Computed values

When orthorhombic BaCaH₄ (Pmc2₁) is calculated with rev-vdW-DF2, the total magnetic moment per atom is 0.0 Bohr magnetons per atom.
We ran r2SCAN+rVV10 on Be3ZnPo2Te2 (Pm) and found that its ΔHf is -0.3 eV/atom.